Relaxed structures from a DFT study of an O dangling bond (backed by one Si) near the interface of SiO2 on Si(001) (model 3)

They can include metastable forms and reference structures, such as a clean host or a free molecule. Learned potentials proposed many of the starting structures, and made any amorphous part.

A reaction's end (H8O69Si133), relaxed in HSE06:
210
Lattice="10.8886 0 0 0 10.8886 0 0.5359 0.1607 30.0152" pbc="T T T"
O 2.822 8.195 0.18
O 8.306 2.717 0.292
Si 4.402 4.11 0.629
Si 1.667 7.104 0.626
Si 3.941 9.317 0.646
Si 1.296 1.293 0.727
Si 7.242 1.569 0.807
Si 7.466 7.39 0.801
Si 9.157 9.117 0.759
Si 9.408 3.789 0.887
Si 2.83 5.414 1.86
Si 2.83 0.034 1.986
Si 8.309 5.53 2.018
Si 0.096 8.21 1.985
Si 5.583 8.214 1.964
Si 5.662 2.776 2.072
Si 8.303 10.849 2.117
Si 0.043 2.616 2.188
Si 4.224 1.387 3.344
Si 1.493 4.087 3.327
Si 4.226 6.764 3.277
Si 6.966 4.167 3.424
Si 9.719 6.799 3.399
Si 1.458 9.569 3.362
Si 6.846 9.568 3.426
Si 9.633 1.269 3.536
Si 2.855 8.154 4.644
Si 2.855 2.741 4.703
Si 0.17 5.434 4.744
Si 5.551 5.474 4.744
Si 8.282 8.172 4.705
Si 5.534 0.045 4.774
Si 8.29 2.741 4.768
Si 0.147 10.848 4.828
Si 1.504 1.378 6.099
Si 6.916 1.395 6.118
Si 4.204 4.096 6.087
Si 9.683 4.078 6.101
Si 1.524 6.816 6.072
Si 6.931 6.826 6.091
Si 4.177 9.519 6.067
Si 9.631 9.498 6.12
Si 8.301 5.443 7.429
Si 0.132 8.144 7.436
Si 5.56 8.188 7.44
Si 2.841 10.885 7.442
Si 0.138 2.718 7.467
Si 5.563 2.75 7.457
Si 2.861 5.459 7.453
Si 8.286 10.901 7.455
Si 4.202 1.373 8.782
Si 9.652 1.362 8.828
Si 1.504 4.083 8.806
Si 6.945 4.095 8.808
Si 4.22 6.821 8.821
Si 9.669 6.785 8.791
Si 1.472 9.524 8.795
Si 6.911 9.551 8.807
Si 8.288 8.152 10.11
Si 2.872 2.727 10.16
Si 8.287 2.731 10.185
Si 11.025 5.426 10.152
Si 5.596 5.455 10.165
Si 2.837 8.185 10.167
Si 5.548 10.932 10.151
Si 11.016 10.875 10.168
Si 1.517 1.351 11.502
Si 6.879 1.396 11.541
Si 4.246 4.087 11.523
Si 9.673 4.088 11.532
Si 1.498 6.774 11.51
Si 6.962 6.814 11.518
Si 9.624 9.493 11.481
Si 4.187 9.587 11.509
Si 11.058 2.707 12.837
Si 10.958 8.091 12.822
Si 5.576 8.219 12.794
Si 8.219 10.838 12.798
Si 2.909 5.45 12.873
Si 8.319 5.452 12.901
Si 2.849 10.923 12.931
Si 5.561 2.773 12.971
Si 9.61 1.311 14.05
Si 1.432 9.44 14.117
Si 1.561 4.051 14.198
Si 4.281 6.89 14.185
Si 6.882 9.518 14.233
Si 6.966 4.159 14.322
Si 9.655 6.788 14.311
Si 4.199 1.405 14.361
Si 10.877 10.744 15.377
Si 8.38 2.673 15.497
Si 2.82 8.175 15.502
Si 11.102 5.384 15.554
Si 5.76 5.754 15.63
Si 8.236 8.173 15.622
Si 5.581 10.897 15.649
Si 3.037 2.97 15.728
O 1.037 0.837 16.161
Si 10.108 3.644 16.746
Si 4.211 4.622 16.835
Si 7.267 1.148 16.886
Si 1.788 6.554 16.854
Si 4.01 9.629 16.872
Si 9.38 9.738 16.865
Si 0.817 2.015 17.246
O 2.33 2.606 17.215
Si 6.895 7.117 17.244
O 3.007 5.6 17.39
O 8.344 10.903 17.396
H 3.101 10.564 17.588
O 5.012 4 18.107
H 9.694 4.042 18.102
O 6.749 1.997 18.178
O 1.056 7.193 18.157
O 9.981 8.978 18.188
Si 5.367 8.523 18.374
O 11.219 1.311 18.614
Si 6.306 3.397 18.848
O 7.548 4.446 18.877
O 9.544 6.426 18.914
Si 10.603 7.661 18.907
Si 7.975 6.007 19.115
O 6.001 9.78 19.241
O 4.739 7.507 19.508
Si 10.91 1.218 20.186
O 5.845 3.107 20.351
O 11.028 8.098 20.401
O 9.317 1.128 20.52
O 4.692 0.765 20.73
O 7.729 6.289 20.709
Si 5.652 10.361 20.718
O 0.691 10.731 20.734
O 0.628 2.542 20.86
O 3.267 2.912 20.968
Si 4.54 7.643 21.116
Si 4.737 2.311 21.203
Si 10.934 9.385 21.368
O 7.037 10.817 21.393
O 1.59 4.883 21.49
O 3.028 7.197 21.465
O 4.872 9.182 21.518
Si 8.593 0.191 21.639
Si 1.84 3.275 21.628
O 9.361 9.659 21.65
O 5.537 6.696 21.949
Si 7.017 6.102 22.16
Si 2.351 6.024 22.351
O 6.959 4.55 22.633
O 5.238 2.485 22.729
O 0.808 9.086 22.746
O 8.764 0.903 23.072
O 3.533 5.252 23.124
O 1.913 2.755 23.154
O 7.736 6.938 23.351
O 1.367 6.652 23.459
Si 6.196 3.473 23.583
H 1.133 2.663 23.698
Si 0.683 8.024 23.952
H 1.141 0.472 24.108
H 0.44 0.504 24.35
O 10.036 7.721 24.259
O 7.231 2.551 24.409
Si 8.107 1.204 24.509
O 5.323 4.279 24.675
Si 3.953 5.125 24.664
Si 8.592 7.207 24.697
O 7.212 10.815 24.971
O 4.193 6.601 25.269
O 1.37 8.612 25.27
O 2.755 4.383 25.431
O 9.349 1.477 25.509
O 8.733 5.814 25.529
O 7.962 8.364 25.651
O 5.457 8.864 25.791
H 2.872 10.556 25.888
Si 6.913 9.561 25.96
O 0.775 2.737 26.12
Si 4.58 7.65 26.429
Si 2.16 9.399 26.438
Si 10.188 2.256 26.642
Si 2.058 3.596 26.63
O 9.38 3.617 27.005
Si 8.992 5.197 27.004
O 3.245 8.334 27.043
O 3.152 2.614 27.301
O 5.348 4.128 27.433
O 5.413 6.813 27.549
O 6.975 10.181 27.463
O 1.107 9.925 27.555
O 1.619 4.701 27.711
O 10.216 6.031 27.688
O 10.406 1.187 27.845
O 5.385 1.426 27.762
O 7.632 5.375 27.849
Si 4.589 2.81 28.009
Si 6.047 5.432 28.113
Si 6.17 0.221 28.518
Si 0.573 5.527 28.603
Si 11.055 10.763 28.567
O 9.939 9.766 29.202
O 1.383 6.728 29.316
O 5.118 10.177 29.324
H 7.719 7.291 29.388
O 7.211 0.929 29.52
O 4.411 3.12 29.591
O 10.851 4.509 29.681
O 5.782 5.344 29.716
H 2.379 2.411 29.78
O 0.998 0.353 29.86

A reaction's end (H8O69Si133), relaxed in HSE06:
210
Lattice="10.8886 0 0 0 10.8886 0 0.5359 0.1607 30.0152" pbc="T T T"
O 2.82 8.193 0.177
O 8.308 2.713 0.292
Si 4.402 4.109 0.631
Si 1.667 7.1 0.621
Si 3.94 9.315 0.644
Si 1.291 1.292 0.731
Si 7.242 1.566 0.807
Si 7.462 7.387 0.801
Si 9.15 9.115 0.762
Si 9.409 3.786 0.886
Si 2.831 5.414 1.86
Si 2.828 0.032 1.984
Si 8.308 5.528 2.016
Si 0.094 8.207 1.98
Si 5.581 8.213 1.964
Si 5.662 2.774 2.072
Si 8.301 10.848 2.12
Si 0.043 2.618 2.192
Si 4.222 1.385 3.343
Si 1.493 4.089 3.329
Si 4.224 6.764 3.277
Si 6.965 4.166 3.424
Si 9.718 6.798 3.397
Si 1.456 9.566 3.359
Si 6.843 9.568 3.427
Si 9.632 1.269 3.537
Si 2.853 8.154 4.644
Si 2.854 2.741 4.702
Si 0.169 5.435 4.744
Si 5.55 5.473 4.743
Si 8.281 8.171 4.704
Si 5.531 0.045 4.775
Si 8.288 2.741 4.769
Si 0.146 10.847 4.827
Si 1.503 1.378 6.098
Si 6.914 1.395 6.118
Si 4.204 4.096 6.087
Si 9.681 4.079 6.101
Si 1.522 6.817 6.072
Si 6.93 6.826 6.091
Si 4.174 9.519 6.067
Si 9.63 9.498 6.119
Si 8.299 5.444 7.429
Si 11.019 8.146 7.437
Si 5.558 8.189 7.439
Si 2.839 10.886 7.442
Si 0.137 2.719 7.466
Si 5.561 2.751 7.457
Si 2.859 5.46 7.453
Si 8.285 10.902 7.455
Si 4.2 1.374 8.782
Si 9.65 1.363 8.827
Si 1.502 4.084 8.806
Si 6.944 4.096 8.808
Si 4.219 6.822 8.821
Si 9.667 6.786 8.791
Si 1.47 9.525 8.796
Si 6.909 9.552 8.807
Si 8.286 8.154 10.11
Si 2.869 2.728 10.16
Si 8.286 2.732 10.185
Si 11.023 5.428 10.151
Si 5.595 5.457 10.165
Si 2.836 8.187 10.167
Si 5.546 10.933 10.15
Si 11.014 10.877 10.169
Si 1.515 1.353 11.503
Si 6.877 1.398 11.54
Si 4.244 4.089 11.522
Si 9.671 4.09 11.532
Si 1.497 6.776 11.509
Si 6.96 6.816 11.519
Si 9.622 9.496 11.481
Si 4.185 9.59 11.509
Si 11.054 2.708 12.838
Si 10.956 8.093 12.819
Si 5.575 8.223 12.794
Si 8.216 10.841 12.799
Si 2.908 5.453 12.872
Si 8.317 5.454 12.901
Si 2.847 10.925 12.932
Si 5.559 2.774 12.97
Si 9.604 1.314 14.052
Si 1.429 9.442 14.116
Si 1.557 4.055 14.197
Si 4.279 6.894 14.183
Si 6.88 9.522 14.236
Si 6.964 4.16 14.321
Si 9.655 6.793 14.309
Si 4.198 1.408 14.361
Si 10.875 10.748 15.378
Si 8.375 2.675 15.501
Si 2.817 8.177 15.5
Si 11.099 5.39 15.553
Si 5.76 5.759 15.626
Si 8.239 8.179 15.622
Si 3.034 2.974 15.725
Si 5.579 10.901 15.654
O 1.039 0.847 16.151
Si 10.105 3.65 16.744
Si 4.209 4.627 16.829
Si 7.264 1.152 16.895
Si 1.786 6.558 16.855
Si 4.009 9.627 16.873
Si 9.382 9.743 16.871
Si 0.815 2.021 17.24
O 2.329 2.613 17.213
Si 6.901 7.116 17.241
O 3.006 5.605 17.388
O 8.343 10.906 17.4
H 3.101 10.558 17.596
O 5.013 4.003 18.096
H 9.693 4.047 18.101
O 6.747 1.999 18.19
O 1.057 7.197 18.16
O 9.981 8.982 18.194
Si 5.372 8.519 18.369
O 11.211 1.31 18.602
Si 6.298 3.403 18.852
O 7.545 4.448 18.886
O 9.548 6.431 18.922
Si 10.606 7.667 18.915
Si 7.977 6.009 19.116
O 6 9.782 19.232
O 4.754 7.498 19.505
Si 10.9 1.229 20.175
O 5.817 3.126 20.35
O 11.04 8.106 20.407
O 9.306 1.137 20.505
O 4.691 0.773 20.713
O 7.728 6.296 20.709
Si 5.646 10.366 20.705
O 0.681 10.745 20.729
O 0.615 2.56 20.838
O 3.247 2.901 21.015
Si 4.547 7.639 21.111
Si 4.728 2.312 21.211
Si 10.927 9.4 21.365
O 7.028 10.823 21.385
O 1.57 4.882 21.531
O 3.035 7.185 21.453
O 4.866 9.185 21.504
Si 8.585 0.195 21.622
O 9.348 9.661 21.622
Si 1.811 3.27 21.651
O 5.544 6.705 21.959
Si 7.024 6.107 22.163
Si 2.355 6.03 22.362
O 6.97 4.554 22.632
O 5.254 2.482 22.73
O 0.781 9.129 22.761
O 8.766 0.901 23.056
O 3.535 5.25 23.129
O 1.839 2.714 23.168
O 7.752 6.941 23.349
H 3.44 10.667 23.26
H 3.141 0.412 23.509
O 1.394 6.695 23.468
Si 6.212 3.471 23.582
H 1.085 2.771 23.753
Si 0.688 8.058 23.961
O 10.05 7.718 24.278
O 7.249 2.55 24.407
Si 8.121 1.196 24.498
O 5.337 4.278 24.673
Si 3.964 5.118 24.667
Si 8.602 7.207 24.701
O 7.222 10.811 24.965
O 4.194 6.593 25.277
O 1.375 8.666 25.269
O 2.768 4.363 25.425
O 9.372 1.46 25.489
O 8.734 5.81 25.528
O 7.968 8.362 25.655
O 5.463 8.86 25.786
Si 6.917 9.56 25.956
H 2.873 10.591 25.951
O 0.786 2.718 26.098
Si 4.585 7.649 26.429
Si 2.167 9.415 26.46
Si 10.198 2.243 26.627
Si 2.062 3.583 26.623
O 9.392 3.607 26.987
Si 8.993 5.184 26.999
O 3.249 8.333 27.041
O 3.149 2.604 27.307
O 5.336 4.128 27.432
O 5.421 6.813 27.549
O 6.975 10.182 27.459
O 1.108 9.909 27.586
O 1.609 4.693 27.694
O 10.211 6.022 27.691
O 10.414 1.182 27.837
O 5.387 1.427 27.765
O 7.632 5.353 27.844
Si 4.587 2.807 28.012
Si 6.048 5.427 28.112
Si 6.171 0.219 28.518
Si 0.572 5.518 28.599
Si 11.047 10.761 28.577
O 9.923 9.77 29.205
O 1.389 6.716 29.31
O 5.119 10.174 29.322
H 7.717 7.288 29.387
O 7.212 0.924 29.521
O 4.408 3.118 29.594
O 10.857 4.498 29.679
O 5.783 5.34 29.715
H 2.373 2.402 29.775
O 0.977 0.355 29.878
